formula, space group, system, method, result
Ti2MoCu, P4/mmm, -, rev-vdW-DF2, average DOS within approximately ±0.2 eV of the Fermi level 0.982 states/eV per atom; average band velocity magnitude at EF 3.068 10⁵ m/s
HfSi2, No. 180, -, PBEsol, average DOS within approximately ±0.2 eV of the Fermi level 0.339 states/eV per atom
ScIn3, I4/mmm, on the lattice of YIn3, HSEsol, average DOS within approximately ±0.2 eV of the Fermi level 0.490 states/eV per atom; average band velocity magnitude at EF 8.146 10⁵ m/s
NiRu5, No. 123, -, r2SCAN+rVV10, average DOS within approximately ±0.2 eV of the Fermi level 1.210 states/eV per atom